tetragonal FeMnSe2 (P-4m2); RPA@PBEsol (remark: doubtful: it includes the strain energy of another functional's geometry); enthalpy of formation -0.3 eV atom⁻¹
Cd5S4Se (R3m), at 8 GPa; LDA; volume per atom 23 Å³/atom
rhombohedral nickel cyanamide (NiCN2) (R-3m), -3% (0001) biaxial strain; PBEsol+DMFT; largest screened d-shell local moment in the paramagnetic phase 1.761 μB; max. instantaneous d moment 1.830 μB
Ir7Al (Fm-3m); LDA; electronic density of states near the Fermi level (within about 0.2 eV) 0.781 states/eV per atom